DFT results

the gas-phase reaction ZnMe2(NH2Me) → ZnMe2 + MeNH2 was studied in PBE0-D3(BJ) (remark: not checked against measurements), where its bond dissociation enthalpy at 298 K equals 32.9 kJ/mol and its reaction entropy at 298 K and 1 bar equals 130 J/(mol K).
the gas-phase reaction AlH(NMe2)2 → AlH(NMe2) + NMe2 was studied in r2SCAN-D4//PBE0-D3(BJ) (remark: not checked against measurements), where its bond dissociation enthalpy at 298 K equals 350.2 kJ/mol.
Within PBE0-D3(BJ), the gas-phase reaction Sc(hfac)3 → Sc(hfac)2 + hfac (hfac: hexafluoroacetylacetonato) (remark: not checked against measurements; the functionals disagree widely) is found to have a bond dissociation enthalpy at 298 K of 423.2 kJ/mol and a reaction entropy at 298 K and 1 bar of 218 J/(mol K).
Within ωB97M-V//PBE0-D3(BJ), the gas-phase reaction AlMe2Cl(NH3) → AlMe2Cl + NH3 (remark: this method missed its lab check) is found to have a bond dissociation enthalpy at 298 K of 112.1 kJ/mol, a Gibbs energy of reaction at 298 K and 1 bar of 70 kJ/mol, a Gibbs energy of reaction at 500 K and 1 bar of 41 kJ/mol and a Gibbs energy of reaction at 700 K and 1 bar of 13 kJ/mol.
Within ωB97M-V//PBE0-D3(BJ), the gas-phase reaction PdCl2(tmeda) → PdCl2 + tmeda (tmeda: tetramethylethylenediamine) (remark: not checked against measurements; unsure, as CCSD(T) disagrees; spin-orbit coupling is treated only roughly) is found to have a bond dissociation enthalpy at 298 K of 317.2 kJ/mol, a Gibbs energy of reaction at 298 K and 1 bar of 256 kJ/mol, a Gibbs energy of reaction at 500 K and 1 bar of 216 kJ/mol and a Gibbs energy of reaction at 700 K and 1 bar of 177 kJ/mol.
the gas-phase reaction GeCl2(OH2) → GeCl2 + H2O was studied in ωB97M-V//PBE0-D3(BJ) in PySCF (remark: not checked against measurements), where its bond dissociation enthalpy at 298 K equals 55.1 kJ/mol.
Within PBE0-D3(BJ), the gas-phase reaction GeMe3(dmae) → GeMe3 + dmae (dmae: 2-dimethylaminoethoxo) (remark: not checked against measurements) is found to have a bond dissociation enthalpy at 298 K of 360.4 kJ/mol and a reaction entropy at 298 K and 1 bar of 196 J/(mol K).
Within PBE0-D3(BJ), the gas-phase reaction Y(NHtBu)3 → Y(NHtBu)2 + NHtBu (remark: not checked against measurements) is found to have a bond dissociation enthalpy at 298 K of 368.1 kJ/mol and a reaction entropy at 298 K and 1 bar of 210 J/(mol K).
Within CCSD(T)//PBE0-D3(BJ), the gas-phase reaction GaH2Me → GaHMe + H (remark: not checked against measurements) is found to have a bond dissociation enthalpy at 298 K of 341.3 kJ/mol.
Within PBE0-D3(BJ), the gas-phase reaction SnCl3(iPr-amd) → SnCl3 + iPr-amd (iPr-amd: N,N'-diisopropylacetamidinato) (remark: not checked against measurements) is found to have a bond dissociation enthalpy at 298 K of 315.7 kJ/mol and a reaction entropy at 298 K and 1 bar of 210 J/(mol K).
Within r2SCAN-D4//PBE0-D3(BJ), the gas-phase reaction AuCl(CO) → AuCl + CO (remark: this method missed its lab check) is found to have a bond dissociation enthalpy at 298 K of 257.6 kJ/mol.
the gas-phase reaction SnH3(NEt2) → SnH3 + NEt2 was studied in ωB97M(2)//PBE0-D3(BJ) (remark: not checked against measurements), where its bond dissociation enthalpy at 298 K equals 254.7 kJ/mol.
the gas-phase reaction PdCp(allyl) → Pd(allyl) + Cp was studied in PBE0-D3(BJ) (remark: not checked against measurements), where its bond dissociation enthalpy at 298 K equals 308.2 kJ/mol and its reaction entropy at 298 K and 1 bar equals 210 J/(mol K).
Within r2SCAN-D4//PBE0-D3(BJ), the gas-phase reaction In(tfac)3 → In(tfac)2 + tfac (tfac: trifluoroacetylacetonato) (remark: not checked against measurements) is found to have a bond dissociation enthalpy at 298 K of 369.2 kJ/mol.
the gas-phase reaction SbEt → Sb + Et was studied in r2SCAN-D4//PBE0-D3(BJ), where its bond dissociation enthalpy at 298 K equals 178.1 kJ/mol.
Within ωB97M(2)//PBE0-D3(BJ), the gas-phase reaction Hf(NMe2)3 → Hf(NMe2)2 + NMe2 (remark: not checked against measurements) is found to have a bond dissociation enthalpy at 298 K of 358.8 kJ/mol.
the gas-phase reaction Sc(SiMe3)Cl2 → ScCl2 + SiMe3 was studied in CCSD(T)//PBE0-D3(BJ) (remark: not checked against measurements), where its bond dissociation enthalpy at 298 K equals 226.3 kJ/mol.
the gas-phase reaction HfCl3(NHtBu) → HfCl3 + NHtBu was studied in ωB97M(2)//PBE0-D3(BJ) (remark: not checked against measurements), where its bond dissociation enthalpy at 298 K equals 440.2 kJ/mol.
the gas-phase reaction AgCl(CNMe) → AgCl + CNMe (CNMe: methyl isocyanide) was studied in ωB97M-V//PBE0-D3(BJ) (remark: not checked against measurements), where its bond dissociation enthalpy at 298 K equals 145.6 kJ/mol, its Gibbs energy of reaction at 298 K and 1 bar equals 102 kJ/mol, its Gibbs energy of reaction at 500 K and 1 bar equals 71 kJ/mol and its Gibbs energy of reaction at 700 K and 1 bar equals 40 kJ/mol.
the gas-phase reaction Mo(NtBu)2(OEt)2 → Mo(NtBu)2(OEt) + OEt was studied in ωB97M(2)//PBE0-D3(BJ) (remark: not checked against measurements), where its bond dissociation enthalpy at 298 K equals 388.2 kJ/mol.
Within PBE0-D3(BJ), the gas-phase reaction BMe3(SMe2) → BMe3 + Me2S (remark: this method missed its lab check) is found to have a bond dissociation enthalpy at 298 K of 40.1 kJ/mol and a reaction entropy at 298 K and 1 bar of 180 J/(mol K).
the gas-phase reaction SeMeEt → SeMe + Et was studied in CCSD(T)//PBE0-D3(BJ), where its bond dissociation enthalpy at 298 K equals 257.8 kJ/mol.
Within ωB97M-V//PBE0-D3(BJ), the gas-phase reaction WFCl5 → WCl5 + F (remark: spin-orbit coupling is treated only roughly) is found to have a bond dissociation enthalpy at 298 K of 345.8 kJ/mol, a Gibbs energy of reaction at 298 K and 1 bar of 302 kJ/mol, a Gibbs energy of reaction at 500 K and 1 bar of 273 kJ/mol and a Gibbs energy of reaction at 700 K and 1 bar of 244 kJ/mol.
Within PBE0-D3(BJ), the gas-phase reaction Sc(C5Me5)3 → Sc(C5Me5)2 + C5Me5 (remark: not checked against measurements) is found to have a bond dissociation enthalpy at 298 K of 118.0 kJ/mol and a reaction entropy at 298 K and 1 bar of 277 J/(mol K).